crystal, symmetry, system, expt., theory, remark, enthalpy of formation [eV per atom]
Hf3Pt2PdAl3, P-62m, -, -, DFT-HSE06, -, -1.08
B13C2, R-3m, -, -, DFT-r2SCAN, -, -0.11
HfNi3Si4, Pm, -, -, DFT-r2SCAN, doubtful: it includes the strain energy of another functional's geometry, -0.42
Cs5CuAs2, R-3m, -, -, DFT-HSE06, -, -0.34
GaAl3N3Sb, P3m1, -, -, SevenNet-0 (machine-learned potential), doubtful: it includes the strain energy of another functional's geometry, -0.88
Fe5RhPt2, P3m1, -, -, DFT-PBEsol, -, 0.10
Y2Ga2Sn2N, I4/mmm, -, -, DFT-PBEsol, -, -0.55
ordered GeS0.75Se0.25, Pmm2, -, -, rev-vdW-DF2, -, -0.32
Sn3S2Se, C2/c, -, -, PET-OMAD-S (machine-learned potential), -, -0.45
CsIBr6, P-1, relaxed from P-1, -, DFT-PBEsol, -, -0.74
Hf2TaSe6, R-3, -, -, DFT (LDA), doubtful: it includes the strain energy of another functional's geometry, -1.12
Pd2AuNiSn4, P-3m1, -, -, DFT-PBEsol, -, -0.40
Ba4Ag8SnBiAs6, I-42m, -, -, PET-OMat-S (machine-learned potential), -, -0.47
Rh4NiAl5, P4/mmm, -, -, DFT-HSE06, -, -1.22
Ca2AgPt3, R-3m, -, -, MACE-MPA-0 (machine-learned potential), -, -0.78
Hf10Ga6N, P-31m, -, -, DFT-r2SCAN, -, -0.74
Zr2VS4Te2, Cm, -, -, MS1, doubtful: it includes the strain energy of another functional's geometry, -1.15
NaAgIn2Se4, Aem2, -, -, WC, doubtful: it includes the strain energy of another functional's geometry, -0.51
InGaAl4N2As4, C2/m, -, -, DFT-r2SCAN, -, -0.19
TlAgCdS2, P2/c, -, -, DFT-PBEsol, -, -0.30
Cs3RbK2Bi2, P3m1, -, -, DFT-HSE06, doubtful: it includes the strain energy of another functional's geometry, -0.42
ZrPt2SSe5, P3m1, -, -, DFT-HSE06, doubtful: it includes the strain energy of another functional's geometry, -0.82
Ti3ZrC4, Cmmm, -, -, OFR2, doubtful: it includes the strain energy of another functional's geometry, -0.99
Pb2Hg3SeTe4, Immm, -, -, DFT-r2SCAN, -, -0.23
V2Al5Fe, Cmmm, -, -, MACE-MPA-0 (machine-learned potential), -, -0.18
Ga3AlNAs3, P3m1, -, -, DFT-PBEsol, -, -0.16
PdFe5B2, Immm, spins ferromagnetic, -, DFT-PBEsol, -, -0.11
Sc4TaP5, Immm, -, -, DFT-HSE06, doubtful: it includes the strain energy of another functional's geometry, -1.48
C5H5NO3, P-1, -, -, DFT (LDA), doubtful: it includes the strain energy of another functional's geometry, -0.50
K2TiBr6, I4/m, -, "K2TiBr6 (phase not stated): formation enthalpy -1493 kJ/mol, or -1.719 eV/atom", DFT-PBEsol, -, -1.61
Ru6CoIr, Pm-3, -, -, DFT-r2SCAN, -, 0.38
SiTa, I-4m2, -, -, DFT-PBEsol, -, 0.11